First-principles data

With DFT (PBE), we obtain for Cd2ZnS2Se (P3m1) a c33 of 98.71 GPa, a c44 of 15.85 GPa, a ν_VRH of 0.343, a vL (polycrystal) of 4.048 km s⁻¹, a speed of sound (shear waves, polycrystal) of 1.978 km s⁻¹ and an elastic-constant Debye temperature TD of 225.6 K. With r2SCAN meta-GGA, we obtain for Ga5AlAs6 (P3m1) a c33 of 156.1 GPa, a c44 of 42.22 GPa, a ν_VRH of 0.235, an estimated Vickers hardness (empirical correlation) of 7.158 GPa, a vL (polycrystal) of 5.227 km s⁻¹ and a speed of sound (shear waves, polycrystal) of 3.076 km s⁻¹.